{"compound": "Ge(100)-2×1 with the dangling bond of every dimer atom saturated by one H", "system": "etch step (*Ge)2(*GeH)GeCl + H2O(g) → (*Ge)2GeCl(OH) + *GeH2 (H2O breaking the Ge-Ge dimer bond), computational cell spanning 1.28 nm² in the surface plane", "method": "transition-state theory on HSE06-D3(BJ)//r²SCAN+rVV10", "remark": "r2SCAN+rVV10 missed its lab check on barriers", "common logarithm of the rate in s⁻¹ per empty site for crossing the barrier from the gas at 1 Torr and 25 °C": -15.4, "common logarithm of the rate in s⁻¹ per empty site for crossing the barrier from the gas at 1 Torr and 250 °C": -7.7, "common logarithm of the rate in s⁻¹ per empty site for crossing the barrier from the gas at 1 Torr and 600 °C": -3.4, "log10 k (k in s⁻¹, reaction from the adsorbed state, 25 °C)": -9.9, "log10 k (k in s⁻¹, reaction from the adsorbed state, 250 °C)": -0.7}
{"compound": "amorphous GaZnO_x (Ga/Zn = 5/1)", "system": "Ga atom (bonded to 4 O at 1.83 to 1.93 Å), pristine, quenched model 8", "method": "LAK on r²SCAN geometries", "remark": "such values missed their lab check; a learned potential made the glass; the sign means little, as η is near 1", "quadrupole interaction constant C_Q of the ⁷¹Ga nucleus [MHz]": 18.9}
{"compound": "zinc-blende InP", "space_group": "F-43m", "system": "P on In's site next to P on In's site, charge -2", "method": "r2SCAN meta-GGA", "remark": "such values missed their lab check, which had only other elements; one k-point can split like atoms by about 0.3 eV", "In 3d BE(defective) − BE(pristine), initial state only, single atom, 2nd highest value of 3 kinds of site at 4.8 Å from the defect centre [eV]": -0.28, "indium 3d initial-state core-level shift (CLS) in binding energy with respect to the pristine crystal, for the one atom with the highest value among 3 inequivalent types 4.8 Å from the center of the defect [eV]": -0.01, "initial-state chemical shift of the phosphorus 2p binding energy for one atom 4.9 Å from the centre of the defect, referenced to the perfect lattice [eV]": -0.37, "initial-state chemical shift of the phosphorus 2p binding energy for one atom 5.3 Å from the centre of the defect, referenced to the perfect lattice [eV]": -0.95, "initial-state In 3d BE shift vs. the perfect crystal (avg. of 2 atoms, 6.4 Å from defect center) [eV]": -0.60, "initial-state chemical shift of the indium 3d binding energy for one atom 6.5 Å from the centre of the defect, referenced to the perfect lattice [eV]": -0.59}
{"compound": "rutile SnO2", "space_group": "P42/mnm", "system": "Sb on Sn's site next to Zn on Sn's site, charge 0, spin 1/2, about Cs symmetry, nucleus: Sn with 6 O at 2.00 to 2.13 Å, 2.13 Å from the atom with the most spin", "method": "HSE06 hybrid DFT", "remark": "the isotropic part lacks core polarization", "principal ¹¹⁹Sn hyperfine coupling constant of smallest magnitude [MHz]": 138, "¹¹⁹Sn hyperfine A-tensor eigenvalue with the second-largest absolute value [MHz]": 141, "largest-magnitude principal value of the ¹¹⁹Sn hyperfine tensor [MHz]": 156}
{"compound": "zinc-blende GaP", "space_group": "F-43m", "system": "Tc on Ga's site, charge -1, spin 1/2, about C3v symmetry, nucleus: Ga with 4 P at 2.34 to 2.36 Å, 3.79 Å from the atom with the most spin, mean of 3 alike", "method": "PBEsol on HSE06 geometries", "N↑ − N↓ in the atom's Voronoi cell [electrons]": 0.008}
{"compound": "a free-standing (101) film of 8 cation layers cut from polar orthorhombic (Pca21) Hf0.5Zr0.5O2", "system": "polar axis c, Hf and Zr in alternate planes, with 1 HCl taken up on each face per 37 Å² cell", "method": "one-shot HSE06 on r²SCAN+rVV10 orbitals and geometries", "remark": "not checked against measurements; it may have no barrier to the lower form; sensitive to the arrangement of H; only metastable; the k-mesh can miss a band edge", "ionization energy at the positive polar face [eV]": 7.11, "ionization energy (IE) at the face with negative polarization charge [eV]": 9.05, "E_vac − E_CBM at the positive polar face [eV]": 2.64, "E_vac − E_CBM at the negative polar face [eV]": 4.57, "theoretical bandgap (counting any surface states) [eV]": 4.47}
{"compound": "vapor-phase oxidative addition (OA) step Mo(CH2CHCHCH2)2 + CH3CH2I → Mo(CH2CHCHCH2)2(C2H5)I", "method": "PBE0-D3(BJ)//ωB97X-D3(BJ)", "remark": "the same calculation in ωB97M-V missed its lab check on activation energies; backside and radical paths weren't searched", "activation enthalpy at 298 K relative to the separated reactants on the singlet surface [kJ/mol]": 11.1}
{"compound": "CHCHCCHCHC* dissociation into CHCHCCH* and CHC* on Rh(100)", "method": "r²SCAN+rVV10//rev-vdW-DF2", "remark": "the same calculation in rev-vdW-DF2 missed its lab check", "activation energy (E_a) relative to the adsorbed reactant state [eV]": 1.00}
{"compound": "Al(acac)Cl2 on the Al-terminated Ni2Al3(10-11) surface", "system": "acac: acetylacetonate", "method": "detailed balance with unit sticking on optB88-vdW//rev-vdW-DF2", "remark": "the same calculation in rev-vdW-DF2 missed its lab check on binding energies", "log10 of the desorption rate constant in s⁻¹ at 200 °C": -11.7, "log10 of the desorption rate constant in s⁻¹ at 300 °C": -6.2, "log10 of the desorption rate constant in s⁻¹ at 400 °C": -2.4}
{"compound": "Mo", "space_group": "Im-3m", "system": "I at a vacancy trap site, exposed to HI and H2 at 1 bar each, equilibrium vacancy population, compound formation suppressed", "method": "RPBE on rescaled r²SCAN geometries", "remark": "not checked against measurements", "log10 of the equilibrium concentration of dissolved I in atoms per host atom at 100 °C": -56.0, "log10 of the equilibrium concentration of dissolved I in atoms per host atom at 400 °C": -33.4, "log10 of the equilibrium concentration of dissolved I in atoms per host atom at 800 °C": -22.9}
{"compound": "AlN", "system": "Pd-for-Al substitution, overall spin moment 1 μB when the defect charge is +2, 2 μB when it is +1", "method": "HSE06 + one-dimensional multiphonon theory", "remark": "other routes probably dominate; such values missed their lab check badly, and real capture can be far faster", "direct multiphonon hole capture cross-section at 300 K, charge state +1 [cm²]": 6.1e-21, "direct multiphonon hole capture cross-section at 150 K, charge state +1 [cm²]": 7.2e-22, "direct multiphonon hole capture cross-section at 450 K, charge state +1 [cm²]": 1.7e-20, "direct multiphonon rate coefficient for hole capture at T = 300 K into the defect with initial charge q = +1 [cm³/s]": 5.7e-14, "thermal activation energy of σ_p near 300 K, hole capture by the defect in charge state +1 [eV]": 0.07}
{"compound": "amorphous In-Ga-Zn oxide (In:Ga:Zn = 1:2:1)", "system": "Zn atom (bonded to 4 O; 3.91 Å from the defect) at an O vacancy holding one H (charge +1; as H on metal; the missing O was bonded to 2 In and 1 Ga; nearest metals Ga at 1.9 Å, In at 2.3 Å, In at 2.3 Å, Zn at 3.0 Å and In at 3.7 Å)", "method": "r2SCAN meta-GGA", "remark": "not checked against measurements; a learned potential made the glass; without the cell's charged background, about 0.2 eV higher per unit of positive charge; with the core hole its sign may differ", "Zn 1s XPS binding energy shift (initial-state approximation) referenced to the mean of all Zn sites in the defect-free film [eV]": -0.17, "Zn 1s binding energy shift in the initial-state approximation, relative to the same atom without the defect [eV]": -0.04}